Simulation summary

## GaAuO<sub>2</sub> (space group P6<sub>3</sub>/mmc), T = 600 K
DFT-r2SCAN results
50% quantile of the κ<sub>L</sub>-weighted phonon frequency distribution: 76 cm-1
90% quantile of the κ<sub>L</sub>-weighted phonon frequency distribution: 226 cm-1

## Sn<sub>2</sub>Cd<sub>2</sub>Sb<sub>3</sub>P (space group C2), T = 600 K
r²SCAN+rVV10 results
50% quantile of the κ<sub>L</sub>-weighted phonon frequency distribution: 22 cm-1
90% quantile of the κ<sub>L</sub>-weighted phonon frequency distribution: 71 cm-1

## ScAs3O9 (space group Cc), at 300 K
DFT-r2SCAN results
50% quantile of the κ<sub>L</sub>-weighted phonon frequency distribution: 40 cm-1
90% quantile of the κ<sub>L</sub>-weighted phonon frequency distribution: 158 cm-1

## SnIrMnTi (space group F-43m), T = 600 K
DFT-r2SCAN results
50% quantile of the κ<sub>L</sub>-weighted phonon frequency distribution: 40 cm-1
90% quantile of the κ<sub>L</sub>-weighted phonon frequency distribution: 127 cm-1

## tetragonal YOCl (space group P4/nmm), at 300 K
DFT-r2SCAN results
50% quantile of the κ<sub>L</sub>-weighted phonon frequency distribution: 96 cm-1
90% quantile of the κ<sub>L</sub>-weighted phonon frequency distribution: 432 cm-1

## Sc<sub>2</sub>MnTeO<sub>8</sub> (space group Cmmm), T = 300 K
r²SCAN+U results
50% quantile of the κ<sub>L</sub>-weighted phonon frequency distribution: 99 cm-1
90% quantile of the κ<sub>L</sub>-weighted phonon frequency distribution: 265 cm-1

## CuPbAsO<sub>4</sub> (space group P-1), T = 300 K
DFT-r2SCAN results
50% quantile of the κ<sub>L</sub>-weighted phonon frequency distribution: 31 cm-1
90% quantile of the κ<sub>L</sub>-weighted phonon frequency distribution: 163 cm-1

## SnCr<sub>3</sub>Cu<sub>2</sub>S<sub>8</sub> (space group R-3m), T = 300 K
DFT-r2SCAN results
50% quantile of the κ<sub>L</sub>-weighted phonon frequency distribution: 40 cm-1
90% quantile of the κ<sub>L</sub>-weighted phonon frequency distribution: 96 cm-1

## SnCrAgSe<sub>2</sub>S<sub>2</sub> (space group Imm2), T = 300 K
DFT-r2SCAN results
50% quantile of the κ<sub>L</sub>-weighted phonon frequency distribution: 31 cm-1
90% quantile of the κ<sub>L</sub>-weighted phonon frequency distribution: 93 cm-1

## GaInZn<sub>2</sub>O<sub>5</sub> (space group P6<sub>3</sub>/mmc), T = 300 K
DFT-r2SCAN results
50% quantile of the κ<sub>L</sub>-weighted phonon frequency distribution: 71 cm-1
90% quantile of the κ<sub>L</sub>-weighted phonon frequency distribution: 164 cm-1

## PaKAs<sub>2</sub> (space group R-3m), T = 600 K
r²SCAN+rVV10 results
50% quantile of the κ<sub>L</sub>-weighted phonon frequency distribution: 62 cm-1
90% quantile of the κ<sub>L</sub>-weighted phonon frequency distribution: 98 cm-1

## SrMg2F6 (space group P-31m), at 600 K
DFT-r2SCAN results
50% quantile of the κ<sub>L</sub>-weighted phonon frequency distribution: 69 cm-1
90% quantile of the κ<sub>L</sub>-weighted phonon frequency distribution: 228 cm-1

## AlLaO<sub>3</sub> (space group Imma), T = 600 K
DFT-r2SCAN results
50% quantile of the κ<sub>L</sub>-weighted phonon frequency distribution: 238 cm-1
90% quantile of the κ<sub>L</sub>-weighted phonon frequency distribution: 498 cm-1

## Rb2NaRhCl6 (space group P-3m1), at 300 K
r²SCAN+rVV10 results
50% quantile of the κ<sub>L</sub>-weighted phonon frequency distribution: 32 cm-1
90% quantile of the κ<sub>L</sub>-weighted phonon frequency distribution: 107 cm-1

## LiMnO<sub>5</sub>As (space group P-1), T = 300 K
r²SCAN+U results
50% quantile of the κ<sub>L</sub>-weighted phonon frequency distribution: 84 cm-1
90% quantile of the κ<sub>L</sub>-weighted phonon frequency distribution: 274 cm-1

## HfCl4 (space group P2/c), at 300 K
r²SCAN+rVV10 results
50% quantile of the κ<sub>L</sub>-weighted phonon frequency distribution: 26 cm-1
90% quantile of the κ<sub>L</sub>-weighted phonon frequency distribution: 104 cm-1